α-cristobalite SiO2 (P41212), (100) surface, 7.6 Å film by DFT-PBEsol → electron affinity (EA) 2.48 eV [experiment: SiO2 (amorphous): electron affinity = 0.9 eV (300 K, approximate)]
NaCuO2 (C2/m), (010) surface, 8.3 Å film by DFT-PBE → electron affinity (EA) 3.61 eV
orthorhombic ordered Si₀.₅Sn₀.₅(100) (#44), H-terminated 8.4 Å slab by DFT-PBEsol → electron affinity (EA) 3.50 eV
monoclinic ordered Cd₀.₅Zn₀.₅Cl₂ (#12), two-dimensional crystal, 3 monolayers by HSE06@PBE → electron affinity (EA) 3.60 eV